We ran r²SCAN+U on MnV3O4 (space group I4/mmm) (remark: the magnetic order is undecided) and found that its maximum on-site magnetic moment is 4.15 μB, its μ_0M_s is 0.00 T and its energy by which FM order is favored over the best competing order is -248 meV per magnetic atom.